DFT-r2SCAN run on monoclinic W5MoNb4Ta2 [Cm, monoclinic] finished: electronic DOS in a window of about ±0.4 eV centered on the Fermi energy = 0.724 states/eV per atom, ΔH_mix relative to TaNb2Mo3 (P2/m) and TaNb2W3 (P2/m) = -0.343 meV per atom
DFT-HSE06 run on Ti2GaC MAX phase [P63/mmc], Bi substituting for Ti, 1 in 16 finished: electronic DOS in a window of about ±0.4 eV centered on the Fermi energy = 0.279 states/eV per atom
DFT-r2SCAN run on Ag2Cu3Al2 [R3m], neutral Cu vacancy (next to 3 Al and 9 Cu), 28-atom cell finished: electronic DOS in a window of about ±0.4 eV centered on the Fermi energy = 0.292 states/eV per atom
DFT-r2SCAN run on trigonal Ti4CSb2P [P-3m1, trigonal], arsenic incorporated on the antimony sublattice (As_Sb), 1/8 substitution finished: electronic DOS in a window of about ±0.4 eV centered on the Fermi energy = 0.579 states/eV per atom